PBE predicts that CrCdSTe (P3m1) has a net magnetic moment of 0.88 μB/atom. PBE gives the (001) surface of orthorhombic MnP (Pnma) (11.7 Å film) a net magnetic moment of 0.85 μB/atom. PBE predicts that W4CrMoN6 (P1) has a net magnetic moment of 0.17 μB/atom. PBE gives a (110) film of PdHg (about 11 Å thick, with Fe for the outermost Hg) a net magnetic moment of 0.73 μB/atom. PBEsol predicts that MgFeO2(11-20) (R-3m) (4.4-Å-thick slab) has a net magnetic moment of 0.94 μB/atom. AM05 gives MnNiTe2(11-20) (R-3m) (3.8-Å-thick slab) (remark: doubtful) a net magnetic moment of 0.75 μB/atom. LDA gives Li2FeNiO4(100) (I-4m2) (5.9-Å-thick slab) a net magnetic moment of 0.39 μB/atom. r2SCAN predicts that Fe2As (diiron arsenide) (P4/nmm) has a net magnetic moment of 1.63 μB/atom. r2SCAN gives SnTaVS6 (P312) a net magnetic moment of 0.19 μB/atom. PBE gives a (001) thin film of Co2Pd (approximately 12 Å thick, {110} in cubic notation, with iron replacing the outermost cobalt) a net magnetic moment of 1.57 μB/atom. PBE gives ZrCoH3 (Cmcm) a net magnetic moment of 0.14 μB/atom. PBEsol gives the (0001) surface of Mn3Sn (P63/mmc) (4.2 Å film) a net magnetic moment of 2.01 μB/atom. PBEsol gives CoCuAl(110) (F-43m) (5.9-Å-thick slab) (remark: doubtful) a net magnetic moment of 0.26 μB/atom. PBEsol gives L12 NiPt3 (Pm-3m) a net magnetic moment of 0.26 μB/atom. PBE predicts that Ni3Cu (I4/mmm) has a net magnetic moment of 0.39 μB/atom. r2SCAN gives the (100) surface of ZrTiCoSi2 (I-4m2) (3.8 Å film) a net magnetic moment of 0.19 μB/atom. PBE predicts that the (111) surface of Co (cobalt) (Fm-3m) (8.1-Å-thick slab) has a net magnetic moment of 1.68 μB/atom. HSE06 gives a sheet of Ta3CrTe4Se4 (remark: not the ground state) a net magnetic moment of 0.20 μB/atom. PBE gives PdNi(10-10) (R-3m) (3.9-Å-thick slab) a net magnetic moment of 0.57 μB/atom. LDA predicts that CuAl2-type iron distannide (remark: not the ground state) has a net magnetic moment of 0.44 μB/atom. RPBE predicts that rutile MoO2 (P42/mnm) (remark: doubtful: the run may have ended in a false, metastable or unconverged electronic or spin state) has a net magnetic moment of 0.00 μB/atom. PBE gives a (010) thin film of WZrSi2 (~10 Å thick, indexed on the ordered crystal's axes, outermost Zr replaced by V) a net magnetic moment of 0.17 μB/atom. PBE gives Mn3Ni6InGa2(10-10) (P-3m1) (3.6-Å-thick slab) a net magnetic moment of 1.13 μB/atom. PBEsol predicts that Fe4Co2NiPd (Pmma) has a net magnetic moment of 1.80 μB/atom.